First-principles data

compound  theory  free energy of segregation to grain boundaries [eV]  segregation energy at the deepest site [eV]  volume added per dissolved atom [Å³]
Au alloyed with Mg (T = 900 K)  r²SCAN  -0.176  -0.086  -0.884